First-principles data

compound  system  method  remark  result
melt-quenched amorphous InGaZnO₄ (quench rate 270 K/ps)  O atom (bonded to 3 In and 1 Ga; 2.69 Å from the defect) at interstitial H (charge -1; as H on metal; nearest metals Ga at 1.7 Å, Zn at 1.8 Å, Zn at 2.6 Å, In at 3.0 Å and Ga at 3.1 Å)  DFT (r2SCAN)  such values missed their lab check; a learned potential made the glass; usually not the lowest form at this charge  quadrupole coupling C_Q of ¹⁷O 2.76 MHz; field-gradient asymmetry η 0.65
amorphous In-Ga-Zn-O (In:Ga:Zn = 3:1:2)  O atom (bonded to 1 In, 1 Ga and 2 Zn at 1.88 to 2.32 Å), defect-free, melt-quenched sample 4  LAK on r2SCAN geometries  such values missed their lab check; a learned potential made the glass  quadrupole coupling C_Q of ¹⁷O -2.45 MHz